| Formula | Case | Method | Remark | Total electron-impact ionization cross section at 15 eV [Å²] | Total electron-impact ionization cross section at 20 eV [Å²] | Total electron-impact ionization cross section at 30 eV [Å²] | Total electron-impact ionization cross section at 50 eV [Å²] | Total electron-impact ionization cross section at 70 eV [Å²] | Total electron-impact ionization cross section at 100 eV [Å²] |
|---|---|---|---|---|---|---|---|---|---|
| gaseous MoO2FCl | name: chlorofluorodioxomolybdenum | binary-encounter-Bethe (BEB) theory on G0W0 levels//ωB97X-D3(BJ) | not checked against measurements | 0.598 | 2.80 | 6.26 | 9.60 | 10.8 | 11.0 |
| gaseous CH3CF2CH3 | name: 2,2-difluoropropane | binary-encounter-Bethe (BEB) theory on G0W0 levels//ωB97X-D3(BJ) | not checked against measurements | 0.258 | 1.95 | 5.15 | 8.36 | 9.46 | 9.73 |
| gaseous Ge(OH)4 | name: tetrahydroxygermane | binary-encounter-Bethe (BEB) theory on G0W0 levels//ωB97X-D3(BJ) | not checked against measurements | 0.717 | 2.71 | 6.04 | 9.31 | 10.4 | 10.6 |
| gaseous SiF4(NH3) | name: amminetetrafluorosilicon | binary-encounter-Bethe (BEB) theory on G0W0 levels//ωB97X-D3(BJ) | not checked against measurements | 0.0945 | 1.34 | 4.45 | 7.83 | 9.22 | 9.80 |
| gaseous ZrFCl3 | name: trichlorofluorozirconium | binary-encounter-Bethe (BEB) theory on G0W0 levels//ωB97X-D3(BJ) | not checked against measurements | 1.50 | 5.11 | 9.91 | 13.8 | 14.7 | 14.4 |